Simulation summary

r2SCAN+U run on scheelite-type calcium molybdate finished: rigidity modulus = 41 GPa, modulus of elasticity = 105 GPa; vs experiment: shear modulus = 39.9 GPa (powellite, single crystal, 298 K, isotropic average), Young's modulus = 103 GPa
r2SCAN+rVV10 run on β-MnS in F-43m finished: total magnetic moment per atom = 0.00 μB/atom